DFT results

Calculations on BiMnO3 in Pnma with r2SCAN+U yield an average net Bader charge per Bi atom of 1.96 e, an average net Bader charge per Mn atom of 1.81 e and an average net Bader charge per O atom of -1.26 e.
With r2SCAN meta-GGA, we obtain for La3Ni2Zn4 in C2/m an average net Bader charge per La atom of 1.36 e, an average net Bader charge per Ni atom of -0.92 e and an average net Bader charge per Zn atom of -0.56 e.
Calculations on RbKSiTe2S in C2/m with r2SCAN+rVV10 yield an average net Bader charge per Rb atom of 0.80 e, an average net Bader charge per K atom of 0.82 e, an average net Bader charge per Si atom of 1.70 e, an average net Bader charge per Te atom of -0.95 e and an average net Bader charge per S atom of -1.43 e.
Calculations on Sc2MgPt9 in P4/mmm with r2SCAN meta-GGA yield an average net Bader charge per Sc atom of 1.72 e, an average net Bader charge per Mg atom of 1.66 e and an average net Bader charge per Pt atom of -0.57 e.
Calculations on TiMo2Te6 in C2/m with r2SCAN+rVV10 yield an average net Bader charge per Ti atom of 1.48 e, an average net Bader charge per Mo atom of 0.69 e and an average net Bader charge per Te atom of -0.48 e.
With r2SCAN meta-GGA, we obtain for Ca2ZnP2 in P63/mmc an average net Bader charge per Ca atom of 1.43 e, an average net Bader charge per Zn atom of 0.43 e and an average net Bader charge per P atom of -1.64 e.
With r2SCAN+rVV10, we obtain for C9H9N3O6RbS2V in P-1 an average net Bader charge per S atom of -0.04 e.
Calculations on Sc3Ni11Ge4 in P63/mmc with r2SCAN meta-GGA yield an average net Bader charge per Sc atom of 1.58 e, an average net Bader charge per Ni atom of -0.35 e and an average net Bader charge per Ge atom of -0.24 e.
Calculations on Sr6AlSi2 in C2/m with r2SCAN meta-GGA yield an average net Bader charge per Sr atom of 1.16 e, an average net Bader charge per Al atom of -2.22 e and an average net Bader charge per Si atom of -2.03 e.
With r2SCAN meta-GGA, we obtain for LaYCu3 in Cmcm an average net Bader charge per La atom of 1.41 e, an average net Bader charge per Y atom of 1.51 e and an average net Bader charge per Cu atom of -0.98 e.
Calculations on Y2ScHf3N6 in C2/m with r2SCAN meta-GGA yield an average net Bader charge per Y atom of 1.80 e, an average net Bader charge per Sc atom of 1.75 e, an average net Bader charge per Hf atom of 2.18 e and an average net Bader charge per N atom of -1.98 e.
With r2SCAN meta-GGA, we obtain for ZrAgIn in P63/mmc an average net Bader charge per Zr atom of 1.20 e, an average net Bader charge per Ag atom of -0.84 e and an average net Bader charge per In atom of -0.35 e.